Simulation summary

Formula & Method & Zero-point renormalization of the band gap (r2SCAN phonons) [meV] & Band gap renormalization at room temperature relative to the static lattice (r2SCAN phonons) [meV] & Slope of Eg(T) near 300 K with phonons from r2SCAN [meV/K] \\
\hline
kesterite SnZnAg2S4 & r2SCAN's harmonic phonons, and in part a learned potential's expansion of a structure that it relaxed and DFT didn't & -73 & -77 & -0.115 \\